DFT results

[r²SCAN-D4/SMD//B3LYP-D4] the aqueous cleavage of the Si-O bond of Si(OSiH3)F2-OSiH3 (a cluster model of SiO2) by H3PO4, 2 further explicit waters, etchant at 1 mol/L, associative path (remark: this method missed its lab check): Gibbs free energy of the reactant complex relative to the separated reactants at 25 °C = 26.1 kJ/mol, Gibbs free energy at 25 °C of adduct intermediate Int1 referenced to the infinitely separated reactants = 23.3 kJ/mol, Gibbs free energy change from the separated reactants to the second intermediate, an adduct, at 25 °C = 48.5 kJ/mol, Gibbs free energy change from the isolated reactants to transition state 3 (silicon–oxygen bond scission) at 25 °C = 60.8 kJ/mol, relative Gibbs energy of the post-reaction complex (25 °C, separated reactants as zero) = 25.9 kJ/mol
[r²SCAN-D4/SMD//B3LYP-D4] the aqueous cleavage of the Si-N bond of Si(NHSiH3)2(NH2)-NHSiH3 (a cluster model of silicon nitride) by H2PO4⁻, 3 further explicit waters, etchant at 1 mol/L, associative path (remark: this method missed its lab check): Gibbs free energy of the reactant complex relative to the separated reactants at 25 °C = 10.1 kJ/mol, activation free energy from the separated reactants to the first transition state (Si–O bond formation) at 25 °C = 32.2 kJ/mol, Gibbs free energy at 25 °C of adduct intermediate Int1 referenced to the infinitely separated reactants = -6.2 kJ/mol, TS2 free energy referenced to the free reactants (H-transfer step, T = 25 °C) = -2.4 kJ/mol, Gibbs free energy change from the separated reactants to the second intermediate, an adduct, at 25 °C = 3.2 kJ/mol, Gibbs free energy change from the isolated reactants to transition state 3 (silicon–nitrogen bond scission) at 25 °C = 11.7 kJ/mol
[ωB97M-V/SMD//B3LYP-D4] aqueous oxidation of the Ge-Si bond of Ge(OH)2-Si on an edge of a ten-atom cage cut from silicon and capped with H, as on a (100) face, with Si elsewhere (a cluster model of SiGe) by peracetic acid, multistep oxidation in 1 M etchant with 3 extra explicit solvent waters (remark: this method missed its lab check): Gibbs free energy of the reactant complex relative to the separated reactants at 25 °C = 9.9 kJ/mol, activation free energy from the separated reactants to the first transition state (Si–O bond formation) at 25 °C = 92.0 kJ/mol, relative Gibbs energy of the intermediate (bond unbroken, 25 °C, separated reactants = 0) = 70.0 kJ/mol, Gibbs energy of the second transition state relative to the separated reactants (Ge-O forms, Ge-Si breaks and O-O breaks, 25 °C) = 76.9 kJ/mol, relative Gibbs energy of the post-reaction complex (25 °C, separated reactants as zero) = -429.0 kJ/mol
[ωB97M-V/SMD//B3LYP-D4] aqueous-phase rupture of the Hf–N linkage in HfF3-NHHf(OH)3, a molecular model of surface-oxidised hafnium nitride, by water alone, hydrolyzed in pure water, 3 more waters included explicitly (remark: this method missed its lab check; includes the metal's uptake of water; the metal may hold too few waters; forms with a further bridge, which can be much lower, were left out): Gibbs free energy of the reactant complex relative to the separated reactants at 25 °C = -204.4 kJ/mol, free energy change from the separate reactants to the Hf-N bond-breaking transition state at 25 °C = -144.3 kJ/mol, relative Gibbs energy of the post-reaction complex (25 °C, separated reactants as zero) = -233.9 kJ/mol
[r²SCAN-D4/SMD//B3LYP-D4] the aqueous cleavage of the Ge-Si bond of Ge(SiH3)2(OH)-SiH3 (a cluster model of SiGe) by HF with H3O⁺, 3 further explicit waters, etchant at 1 mol/L, its parts already together, direct path with no adduct (remark: this method missed its lab check): Gibbs free energy of the reactant complex relative to the separated reactants at 25 °C = 12.2 kJ/mol, G(TS) − G(separated reactants) for Ge–F bond making, Ge–Si bond breaking and 2 H transfers at 25 °C = 159.9 kJ/mol, relative Gibbs energy of the post-reaction complex (25 °C, separated reactants as zero) = -4.4 kJ/mol
[ωB97M-V/C-PCM//B3LYP-D4] Si-O bond breaking in Si(CH2CH2CF3)(CH3)2-OSiH3 by water attack aided by H3PO4 in water, as a cluster model of a silylated oxide or low-k film, 3 more waters included explicitly, 1 mol dm⁻³ etchant, proceeds directly with no adduct (remark: this method missed its lab check): Gibbs free energy of the reactant complex relative to the separated reactants at 25 °C = 32.7 kJ/mol, Gibbs energy of activation Δ‡G at 25 °C referenced to the separated reactants (Si–O bond making and breaking, 2 hydrogen transfers) = 114.8 kJ/mol, relative Gibbs energy of the post-reaction complex (25 °C, separated reactants as zero) = 37.1 kJ/mol
[PBE0-D3(BJ)/SMD//B3LYP-D4] the aqueous cleavage of the In-N bond of InCl2(H2O)-NHIn(OH)2(H2O) (a cluster model of InN) by H2O2 (keeping its O-O bond), 3 further explicit waters, etchant at 1 mol/L, a path on which the metal first binds the new group (remark: this method missed its lab check; includes the metal's uptake of water; the metal may hold too few waters; forms with a further bridge, which can be much lower, were left out): Gibbs free energy of the reactant complex relative to the separated reactants at 25 °C = -14.5 kJ/mol, G_rel of the In–O bond-forming, H-transfer transition state TS1 (25 °C, zero at separated reactants) = 13.3 kJ/mol, free energy at 25 °C of the intermediate with the bond unbroken and a new non-aqua ligand on the metal centre, relative to the isolated reactants = -4.0 kJ/mol, Gibbs free energy ΔG at 25 °C of the second transition state, involving cleavage of the In–N bond and 2 hydrogen transfers, referenced to infinitely separated reactants = 51.8 kJ/mol, relative Gibbs energy of the post-reaction complex (25 °C, separated reactants as zero) = -32.3 kJ/mol
[PBE0-D3(BJ)/SMD//B3LYP-D4] wet-etch step in which H3PO4 in water breaks the Zr-O bond of the ZrO2 cluster model Zr(OH)3-OZr(OH)3, extra explicit waters: 2, etchant: 1 M, path: new group binds to the metal first (remark: this method missed its lab check; includes the metal's uptake of water; the metal may hold too few waters; forms with a further bridge, which can be much lower, were left out): Gibbs free energy of the reactant complex relative to the separated reactants at 25 °C = -69.5 kJ/mol, activation free energy from the separated reactants to the first transition state (Zr–O bond formation) at 25 °C = -59.7 kJ/mol, relative Gibbs energy of intermediate 1 (bond intact, new group other than H2O on the metal center, 25 °C, separated reactants = 0) = -92.1 kJ/mol, TS2 free energy referenced to the free reactants (H-transfer step, T = 25 °C) = -79.7 kJ/mol, Gibbs energy of the 2nd intermediate with respect to the infinitely separated reactants at 25 °C (bond retained, new group other than water coordinated to the metal) = -99.3 kJ/mol, ΔG‡ for Zr-O bond formation via TS3 measured from the separated reactants at 25 °C = -96.7 kJ/mol
[r²SCAN-D4/SMD//B3LYP-D4] aqueous oxidation of the Si-H bond of Si(OSiH3)(SiH3)2-H (a cluster model of silicon's native oxide) by H2O2 with F⁻, 3 more explicit waters, c(etchant) = 1 mol/L, etchant preassembled, oxidation in multiple steps (remark: this method missed its lab check): Gibbs free energy of the reactant complex relative to the separated reactants at 25 °C = 27.7 kJ/mol, free energy of activation from the separated reactants to the first transition state at 25 °C (Si–O bond formation with 2 hydrogen transfers) = 44.0 kJ/mol, ΔG(INT) vs. separated reactants (adduct, 25 °C) = 44.6 kJ/mol, Gibbs free energy of TS2 (H–O formation, Si–H and O–O cleavage, H transfer) relative to the separated reactants at 25 °C = 49.8 kJ/mol, relative Gibbs energy of the post-reaction complex (25 °C, separated reactants as zero) = -417.1 kJ/mol
[LC-ωPBE-D3(BJ)/SMD//B3LYP-D4] aqueous Ge–O bond hydrolysis in the SiGe oxide cluster model Ge(OH)3-OSiH3, no additional explicit waters, 1 M etchant, direct pathway without adduct formation (remark: this method missed its lab check): Gibbs free energy of the reactant complex relative to the separated reactants at 25 °C = 12.9 kJ/mol, G_rel(TS) referenced to separated reactants, Ge-O bond making, Ge-O bond breaking plus H transfer, 25 °C = 109.6 kJ/mol, relative Gibbs energy of the post-reaction complex (25 °C, separated reactants as zero) = 26.2 kJ/mol
[LC-ωPBE-D3(BJ)/SMD//B3LYP-D4] SiF3-SiF3 + H2O in water, Si-Si bond cleavage (cluster model of silicon), in neat water with 3 additional explicit waters, associative route (remark: this method missed its lab check): Gibbs free energy of the reactant complex relative to the separated reactants at 25 °C = -4.2 kJ/mol, Gibbs energy of the first transition state relative to the separated reactants (2 Si-O bonds form, 25 °C) = -1.4 kJ/mol, Gibbs free energy at 25 °C of adduct intermediate Int1 referenced to the infinitely separated reactants = -31.7 kJ/mol, relative Gibbs energy of TS2 (Si-O cleavage and H transfer, 25 °C, separated reactants = 0) = -11.2 kJ/mol, Gibbs free energy change from the separated reactants to the second intermediate, an adduct, at 25 °C = -28.2 kJ/mol, relative free energy of TS3 with respect to the isolated reactants (Si-Si bond scission, at 25 °C) = 39.4 kJ/mol
[r²SCAN-D4/SMD//B3LYP-D4] the aqueous cleavage of the Si-O bond of Si(OH)3-OSiH3 (a cluster model of SiO2) by HF2⁻, 6 further explicit waters, etchant at 1 mol/L, associative path (remark: this method missed its lab check): Gibbs free energy of the reactant complex relative to the separated reactants at 25 °C = 3.2 kJ/mol, activation free energy from the separated reactants to the first transition state (Si–F bond formation) at 25 °C = 45.8 kJ/mol, ΔG(INT) vs. separated reactants (adduct, 25 °C) = 24.9 kJ/mol, relative Gibbs energy of TS2 (Si-O cleavage and H transfer, 25 °C, separated reactants = 0) = 45.3 kJ/mol, relative Gibbs energy of the post-reaction complex (25 °C, separated reactants as zero) = 7.1 kJ/mol
[ωB97M-V/C-PCM//B3LYP-D4] the aqueous oxidation of the Si-H bond of Si(OH)3-H by ClO⁻, 3 further explicit waters, etchant at 1 mol/L, multistep oxidation (remark: this method missed its lab check): Gibbs free energy of the reactant complex relative to the separated reactants at 25 °C = 1.7 kJ/mol, activation free energy from the separated reactants to the first transition state (Si–O bond formation) at 25 °C = 32.6 kJ/mol, ΔG(INT) vs. separated reactants (adduct, 25 °C) = 26.0 kJ/mol, ΔG‡_TS2 vs. infinitely separated reactants, H-O formation with Si-H and O-Cl scission, 25 °C = 67.7 kJ/mol, relative Gibbs energy of the post-reaction complex (25 °C, separated reactants as zero) = -431.9 kJ/mol
[LC-ωPBE-D3(BJ)/SMD//B3LYP-D4] the aqueous cleavage of the Al-As bond of Al(OH)2(H2O)-AsH2 (a cluster model of AlAs) by HF, 3 further explicit waters, etchant at 1 mol/L, a path on which the metal first binds the new group (remark: this method missed its lab check; includes the metal's uptake of water; the metal may hold too few waters): Gibbs free energy of the reactant complex relative to the separated reactants at 25 °C = -14.6 kJ/mol, free energy of activation from the separated reactants to the first transition state at 25 °C (Al–F bond formation with 2 hydrogen transfers) = 18.2 kJ/mol, relative Gibbs energy of intermediate 1 (bond intact, new group other than H2O on the metal center, 25 °C, separated reactants = 0) = -46.4 kJ/mol, free energy of the second transition state (2 hydrogen transfers) with respect to the isolated reactants at 25 °C = -2.0 kJ/mol, Gibbs energy of the 2nd intermediate with respect to the infinitely separated reactants at 25 °C (bond retained, new group other than water coordinated to the metal) = -64.5 kJ/mol, Gibbs free energy change from the isolated reactants to transition state 3 (aluminum–arsenic bond scission) at 25 °C = -59.0 kJ/mol
[PBE0-D3(BJ)/SMD//B3LYP-D4] reaction SiF3-OGa(OH)2(H2O) + H2O (aqueous Si–O cleavage, Ga silicate cluster model), in neat water with 3 additional explicit waters, associative route (remark: this method missed its lab check; includes the metal's uptake of water; the metal may hold too few waters; forms with a further bridge, which can be much lower, were left out): Gibbs free energy of the reactant complex relative to the separated reactants at 25 °C = -24.1 kJ/mol, G_rel of the Si–O bond-forming, H-transfer transition state TS1 (25 °C, zero at separated reactants) = 15.2 kJ/mol, Gibbs free energy at 25 °C of adduct intermediate Int1 referenced to the infinitely separated reactants = -3.2 kJ/mol, TS2 free energy referenced to the free reactants (H-transfer step, T = 25 °C) = 7.4 kJ/mol, Gibbs free energy change from the separated reactants to the second intermediate, an adduct, at 25 °C = -8.2 kJ/mol, Gibbs free energy change from the isolated reactants to transition state 3 (silicon–oxygen bond scission) at 25 °C = 18.0 kJ/mol
[ωB97M-V/C-PCM//B3LYP-D4] splitting of the Si–Si bond of the Si model cluster SiF3-SiF3 on reaction with the OH⁻ anion under aqueous conditions, explicit solvation by 3 further H2O, 1 mol dm⁻³ etchant, by an associative mechanism (remark: this method missed its lab check): Gibbs free energy of the reactant complex relative to the separated reactants at 25 °C = 45.7 kJ/mol, G_rel of the Si–O bond-forming, H-transfer transition state TS1 (25 °C, zero at separated reactants) = 44.4 kJ/mol, Gibbs free energy at 25 °C of adduct intermediate Int1 referenced to the infinitely separated reactants = -121.7 kJ/mol, Gibbs free energy of TS2 (Si–Si bond cleavage) relative to the separated reactants at 25 °C = -91.7 kJ/mol, Gibbs free energy change at 25 °C from the separated reactants to the second intermediate, with the bond broken and a new group bonded to the central atom = -98.4 kJ/mol, G_rel of intermediate 3 (bond cleaved, new substituent on the central atom, 25 °C, zero at isolated reactants) = -101.1 kJ/mol
[ωB97M-V/SMD//B3LYP-D4] aqueous-phase B–O hydrolysis of the borosilicate glass model B(OH)2–OSi(OH)3 with H3O⁺ as the acid, explicit solvation by 4 further H2O, 1 mol dm⁻³ etchant, by an associative mechanism (remark: this method missed its lab check; probably too high, as the hydronium must stay beside the bond): Gibbs free energy of the reactant complex relative to the separated reactants at 25 °C = 28.4 kJ/mol, activation free energy from the separated reactants to the first transition state (B–O bond formation) at 25 °C = 56.9 kJ/mol, Gibbs free energy at 25 °C of adduct intermediate Int1 referenced to the infinitely separated reactants = 45.3 kJ/mol, Gibbs free energy change from the separated reactants to the second intermediate, an adduct, at 25 °C = 61.8 kJ/mol, TS3 free energy vs. free reactants (H transfer with B-O bond rupture, 25 °C) = 63.4 kJ/mol, relative Gibbs energy of the post-reaction complex (25 °C, separated reactants as zero) = 30.9 kJ/mol
[LC-ωPBE-D3(BJ)/SMD//B3LYP-D4] the aqueous cleavage of the Si-O bond of SiF3-OZr(OH)3 (a cluster model of a silicate of Zr) by HF2⁻, 3 further explicit waters, etchant at 1 mol/L, associative path (remark: this method missed its lab check; includes the metal's uptake of water; the metal may hold too few waters; forms with a further bridge, which can be much lower, were left out): Gibbs free energy of the reactant complex relative to the separated reactants at 25 °C = -33.5 kJ/mol, activation free energy from the separated reactants to the first transition state (Si–F bond formation) at 25 °C = -24.8 kJ/mol, Gibbs free energy at 25 °C of adduct intermediate Int1 referenced to the infinitely separated reactants = -61.7 kJ/mol, TS2 free energy referenced to the free reactants (H-transfer step, T = 25 °C) = -33.0 kJ/mol, Gibbs free energy change from the separated reactants to the second intermediate, an adduct, at 25 °C = -44.3 kJ/mol, ΔG‡ for Si-F bond formation via TS3 measured from the separated reactants at 25 °C = -22.7 kJ/mol
[LC-ωPBE-D3(BJ)/SMD//B3LYP-D4] wet-etch step in which H3PO4(aq) cleaves the Ga-O bond of Ga(OH)2(H2O)-OZn(OH)(H2O)2 (a cluster standing in for IGZO, ITO or another oxide of In, Ga, Zn or Sn), 3 more waters included explicitly, 1 mol dm⁻³ etchant, proceeds directly with no adduct (remark: this method missed its lab check; includes the metal's uptake of water; the metal may hold too few waters; forms with a further bridge, which can be much lower, were left out): Gibbs free energy of the reactant complex relative to the separated reactants at 25 °C = -51.0 kJ/mol, G_rel(TS) referenced to separated reactants, Ga-O bond making, Ga-O bond breaking plus H transfer, 25 °C = -9.4 kJ/mol, relative Gibbs energy of the post-reaction complex (25 °C, separated reactants as zero) = -60.1 kJ/mol
[ωB97M-V/C-PCM//B3LYP-D4] breaking of the Hf-O bond by HCl(aq) in hafnium silicate modeled as the cluster HfF3-OSi(OH)3, pathway with the new ligand coordinating to the metal first, 3 additional explicit waters, preformed etchant complex at 1 mol/L (remark: this method missed its lab check; includes the metal's uptake of water; the metal may hold too few waters; forms with a further bridge, which can be much lower, were left out): Gibbs free energy of the reactant complex relative to the separated reactants at 25 °C = -111.5 kJ/mol, activation free energy from the separated reactants to the first transition state (Hf–Cl bond formation) at 25 °C = -68.3 kJ/mol, relative Gibbs energy of intermediate 1 (bond intact, new group other than H2O on the metal center, 25 °C, separated reactants = 0) = -107.0 kJ/mol, Gibbs energy of the 2nd intermediate with respect to the infinitely separated reactants at 25 °C (bond retained, new group other than water coordinated to the metal) = -109.9 kJ/mol, Gibbs free energy change from the isolated reactants to transition state 3 (hafnium–oxygen bond scission) at 25 °C = -100.5 kJ/mol
[r²SCAN-D4/SMD//B3LYP-D4] aqueous cleavage of the Si-O bond of Si(CH3)2-O in the ring Si(CH3)2O(SiH2O) (a cluster model of a low-k organosilicate) by acid hydrolysis with H3O⁺, explicit solvation by 3 further H2O, 1 mol dm⁻³ etchant, by an associative mechanism (remark: this method missed its lab check; probably too high, as the hydronium must stay beside the bond): Gibbs free energy of the reactant complex relative to the separated reactants at 25 °C = 32.3 kJ/mol, activation free energy from the separated reactants to the first transition state (Si–O bond formation) at 25 °C = 48.1 kJ/mol, ΔG(INT) vs. separated reactants (adduct, 25 °C) = 46.9 kJ/mol, relative Gibbs energy of TS2 (Si-O cleavage and H transfer, 25 °C, separated reactants = 0) = 43.5 kJ/mol, relative Gibbs energy of the post-reaction complex (25 °C, separated reactants as zero) = -61.2 kJ/mol
[PBE0-D3(BJ)/SMD//B3LYP-D4] Ge–H bond oxidation in Ge(GeH3)3-H (germanium cluster model) by aqueous H2SO5, +3 explicit H2O, [preassociated etchant] = 1 M, one-step oxidation (remark: this method missed its lab check): Gibbs free energy of the reactant complex relative to the separated reactants at 25 °C = 27.4 kJ/mol, relative free energy of the TS (Ge-H and O-O cleavage with Ge-O and H-O formation, separated reactants = 0, 25 °C) = 82.2 kJ/mol, relative Gibbs energy of the post-reaction complex (25 °C, separated reactants as zero) = -366.1 kJ/mol
[ωB97M-V/SMD//B3LYP-D4] aqueous oxidation of the Si-B bond of SiH2(OH)-BH3⁻ (a cluster model of boron-doped silicon) by H2O2 with HCl, +3 explicit H2O, [preassociated etchant] = 1 M, one-step oxidation (remark: this method missed its lab check): Gibbs free energy of the reactant complex relative to the separated reactants at 25 °C = 4.4 kJ/mol, relative Gibbs energy of the TS referenced to separated reactants (Si-O forms, B-O forms, Si-B breaks, O-O breaks, H transfers, 25 °C) = 110.2 kJ/mol, relative Gibbs energy of the post-reaction complex (25 °C, separated reactants as zero) = -498.9 kJ/mol
[ωB97M-V/C-PCM//B3LYP-D4] the aqueous cleavage of the Ti-N bond of Ti(NH2)3-NHTi(NH2)3 (a cluster model of a nitrogen-rich nitride of Ti) by HO2⁻ (keeping its O-O bond), 3 further explicit waters, etchant at 1 mol/L, a path on which the metal first binds the new group (remark: this method missed its lab check; includes the metal's uptake of water; the metal may hold too few waters; forms with a further bridge, which can be much lower, were left out): Gibbs free energy of the reactant complex relative to the separated reactants at 25 °C = -239.9 kJ/mol, G_rel of the Ti–O bond-forming, H-transfer transition state TS1 (25 °C, zero at separated reactants) = -246.7 kJ/mol, relative Gibbs energy of intermediate 1 (bond intact, new group other than H2O on the metal center, 25 °C, separated reactants = 0) = -251.2 kJ/mol, Gibbs energy of the 2nd intermediate with respect to the infinitely separated reactants at 25 °C (bond retained, new group other than water coordinated to the metal) = -289.5 kJ/mol, G_rel of the 3rd TS (H transfer, T = 25 °C, zero at separated reactants) = -272.2 kJ/mol, Gibbs free energy at 25 °C of the 3rd intermediate (bond uncleaved, newly coordinated non-aqua ligand on the metal) minus that of the isolated reactants = -277.3 kJ/mol